When interstitial Ni in wurtzite GaN [P63mc] (charge +2, spin 1, about C3v symmetry, nucleus: N with 4 Ga at 1.99 to 2.01 Å and 1 Ni at 2.32 Å, 2.32 Å from the atom with the most spin, mean of 3 alike) is calculated with HSE06 hybrid DFT, the principal ¹⁴N hyperfine value (smallest in size) is 6.74 MHz, the principal ¹⁴N hyperfine value (middle in size) is 6.75 MHz, the principal ¹⁴N hyperfine value (largest in size) is 13.0 MHz and the core-polarization part of the isotropic ¹⁴N hyperfine coupling is -1.68 MHz. When a stack of La-doped HfO2/SiO2 on Si(001) (interface 1, the upper (001) face of Si against SiO2) is calculated with HSE06 hybrid DFT (remark: one small model of the interface; this method missed its lab check), the valence band offset (VBM of Si less that of amorphous SiO2) is 3.92 eV and the conduction band offset (CBM of amorphous SiO2 less that of Si) is 2.42 eV. We ran rev-vdW-DF2 on HCOO on Ru(0001) at an initial Cp coverage of 1.9 nm⁻² (lateral cell area: 1.59 nm²) (remark: this method missed its lab check on clean surfaces; the clean surface's cell may differ in width) and found that its change in adsorption energy from the clean surface (positive if weaker) is -0.24 eV. We ran optB88-vdW//rev-vdW-DF2 on the elementary step CH3C(CH3)N* → CH3C(CH2)N* + H* at the Co/Si-terminated (100) surface of CoSi (remark: the same calculation in rev-vdW-DF2 missed its lab check) and found that its activation barrier from the adsorbed reactant is 1.00 eV. When a Pca2_1 ZrO2 (001) slab in vacuum (8 cation layers) (2 × (2 F in place of one O) on each side of the 27 Å² cell, polar c-axis, sides named by the as-cut polarization direction) is calculated with r²SCAN+rVV10 (remark: not checked against measurements; the film left that phase as it relaxed, and what it became depends on the search), the mean cation Bader charge in cation layer 1 (counted from the polarization's positive face) is 2.78 e, the mean cation Bader charge in cation layer 2 (counted from the polarization's positive face) is 2.68 e, the mean cation Bader charge in cation layer 3 (counted from the polarization's positive face) is 2.67 e, the mean cation Bader charge in cation layer 4 (counted from the polarization's positive face) is 2.67 e, the mean cation Bader charge in cation layer 5 (counted from the polarization's positive face) is 2.67 e and the mean cation Bader charge in cation layer 6 (counted from the polarization's positive face) is 2.67 e. We ran r²SCAN + T-matrix and Boltzmann transport on antimony substituting for silicon (SbSi) in 4H-silicon carbide (polytype 4H, site Si_h, q = +1, N_def = 1E20 cm^-3, carrier scattering excluded, direction-averaged) (remark: this method missed its lab check on dopants that give free carriers) and found that its lattice thermal conductivity at 300 K (with only the defect's mass change) is 167 W/(m K). We ran ωB97M-V//ωB97X-D3(BJ) on the gas-phase silylation reaction NbCl5 + SiH4 → Nb(SiH3)Cl4 + HCl (remark: not checked against measurements) and found that its reaction enthalpy at 298 K is 84.2 kJ/mol, its Gibbs energy of reaction at 100 °C and 1 bar is 76.1 kJ/mol, its Gibbs energy of reaction at 200 °C and 1 bar is 73.9 kJ/mol, its Gibbs energy of reaction at 300 °C and 1 bar is 71.6 kJ/mol and its Gibbs energy of reaction at 400 °C and 1 bar is 69.2 kJ/mol. When the band of the Ge-H stretch of GeH bonded to four Ge (one mode per cell) at the reacting site after the step GeH3* → GeH* + H2(g) (at two bonded surface atoms (Ge-GeH3 and Ge-H)) on otherwise H-covered Ge(110) (1.4 nm² cell) is calculated with rev-vdW-DF2 (remark: the product may have lower forms), the mean length of the stretching bonds is 1.562 Å. We ran r²SCAN + SOC + Boltzmann transport with a constant mean free path on the zirconium palladium hydride Zr2PdH2 [I4/mmm] (relaxed using the r2SCAN functional) (remark: not checked against measurements) and found that its transverse orbital magnetoresistance Δρ/ρ (averaged over three axes, with field times mean free path at 100 T nm) is 1.1 %, its transverse orbital magnetoresistance Δρ/ρ (averaged over three axes, with field times mean free path at 1000 T nm) is 38 %, its longitudinal orbital magnetoresistance Δρ/ρ (averaged over three axes, with field times mean free path at 100 T nm) is 0.44 % and its longitudinal orbital magnetoresistance Δρ/ρ (averaged over three axes, with field times mean free path at 1000 T nm) is 12 %. When the reaction AlH2(dmap)* → AlH(dmap)* + H* on Cu(111) (dmap: 1-dimethylamino-2-propoxide) is calculated with rev-vdW-DF2 (remark: this method missed its lab check), the activation barrier from the adsorbed reactant is 0.02 eV and the energy of the transition state relative to the gas-phase reactant is -1.62 eV. When the V_O+H complex in a-InGaO with In:Ga = 3:1 (site-averaged value) is calculated with HISS (remark: a learned potential made the glass; not checked against measurements; leaves out sites that trap nothing, so probably too deep for the whole film; some of its traps are shallow in r2SCAN, and may ionise in a larger cell), the transition level below conduction band (+1/-1) is -0.65 eV and the transition level below conduction band (+1/-1, after any downhill hop at each charge) is -0.84 eV. We ran CCSD(T)//ωB97X-D3(BJ) on the gas-phase dissociative ionization e⁻ + BH2(tBu) → BH2 + tBu⁺ + 2 e⁻ (remark: not checked against measurements) and found that its thermochemical threshold energy at 0 K is 10.90 eV. We ran RPBE on manganese substituting for silicon (MnSi) in NiSi (nickel monosilicide) [Pnma] and found that its local magnetic moment of the Mn defect atom along the cell's is 3.75 μB. When the gas-phase reaction Bi(OtBu)3 + NH3 → Bi(NH2)(OtBu)2 + tBuOH is calculated with PBE0-D3(BJ) (remark: not checked against measurements; the barrier from the reactants' complex may be much higher), the activation enthalpy at 298 K (one step, from separated reactants) is 53.5 kJ/mol and the activation entropy at 298 K and 1 bar (one step, from separated reactants) is -169 J/(mol K). We ran r²SCAN+rVV10 on polar orthorhombic (space group No. 29) Hf0.5Zr0.5O2 co-substituted with Al (12.5% of cation sites) and Si (6.25% of cation sites) plus compensating O-site vacancies (3.12% of O sites) (zero external stress, random alloy modelled by one Hf13Zr13Al4Si2O62 SQS) (remark: not checked against measurements; the polar phase is strongly distorted) and found that its lattice constant a is 5.230 Å, its lattice constant b is 4.974 Å and its lattice constant c is 5.017 Å. When α-ThSi2-type lanthanum disilicide is calculated with r2SCAN meta-GGA (remark: not checked against measurements), the share of the projected density of states at the Fermi level (Si d orbitals) is 4 %.